Calculated properties

With rev-vdW-DF2, we obtain for the reaction AlH3(N(CH3)3)* → AlH2(N(CH3)3)* + H* on Rh(111) precovered with 2.5 Me-amd per nm² (1.57 nm² cell, Me-amd: N,N'-dimethylacetamidinate) a transition-state Al–H bond length for the bond being broken of 2.03 angstrom, an imaginary frequency of the transition state (magnitude, rigid slab) of 363 cm-1, a net QTAIM charge on the adsorbate in the transition state of 1.09 e and a ZPVE correction to the forward barrier height of -0.05 eV.
With rev-vdW-DF2, we obtain for the reaction AlH2(N(CH3)2)* → AlH(N(CH3)2)* + H* on Al/Cu-terminated θ-CuAl2(101) a transition-state Al–H bond length for the bond being broken of 1.96 angstrom, an imaginary frequency of the transition state (magnitude, rigid slab) of 232 cm-1, a net QTAIM charge on the adsorbate in the transition state of -0.48 e and a ZPVE correction to the forward barrier height of -0.06 eV.